Simulation summary

## orthorhombic BaCu$_{2}$S$_{2}$(001) slab, film 10.2 angstroms in thickness
hybrid DFT (HSE06) results
electron affinity: 1.69 eV

## tetragonal KMnTe$_{2}$(100) slab in I$\bar{4}$m2, film 6.4 angstroms in thickness
PBEsol+DMFT results
largest lasting moment of a d shell in the paramagnet: 4.262 μB
largest instantaneous moment of a d shell: 4.319 μB

## tetragonal FLi in I4/mmm, neutral point defect V$_\text{F}$, biaxially strained by -1.6% in the (001) plane, supercell of 32 atoms, fluorine-rich
DFT (PBEsol) results
defect formation energy: 7.07 eV

## monoclinic Au$_{4}$Cu in C2/m, neutral point defect V$_\text{Cu}$, 30-site supercell, μ_Au at the Au-rich limit
DFT (LDA) results
remark: doubtful: it includes the strain energy of another functional's geometry
defect formation energy: 1.23 eV

## infinite-layer CaCuO$_{2}$, point defect Pt$_\text{Ca}$, substituted fraction x = 1/8
DFT (PBEsol) results
density of states within about 0.4 eV of the Fermi level: 0.326 states/eV per atom

## tetragonal Mo$_{5}$W$_{4}$ in I4/mmm
DFT (r2SCAN) results
volume: 15.8 Å³/atom

## triclinic AuGaTe$_{2}$ in P1, neutral point defect V$_\text{Au}$ (site 1 of 2), 32-site supercell, all Δμ = 0 relative to the elemental phases
DFT (LDA) results
remark: doubtful: it includes the strain energy of another functional's geometry
defect formation energy: 0.48 eV

## monoclinic ordered In$_{0.6}$Ga$_{0.4}$P in C2
DFT (r2SCAN) results
energy of formation: -0.42 eV/atom

## tetragonal AlIn$_{2}$MgSr in I$\bar{4}$m2, neutral point defect Sr$_\text{In}$, 25-site supercell, all Δμ = 0 relative to the elemental phases
hybrid DFT (HSE06) results
remark: doubtful: it includes the strain energy of another functional's geometry
defect formation energy: 2.53 eV

## CuH3NCl in I213, neutral nitrogen vacancy (V_N), 48-atom supercell, elemental reference states
r2SCAN+D3(BJ)-ATM results
defect formation energy: 4.30 eV

## L10 IrV in P4/mmm, point defect Sb$_\text{Ir}$, substituted fraction x = 1/16
PET-OMat-S (machine-learned potential) results
substitution energy: 1.02 eV

## tetragonal MnO$_{2}$(110) slab in I4/m, film 13.7 angstroms in thickness
DFT (r2SCAN) results
remark: not the ground state
ionization energy: 7.38 eV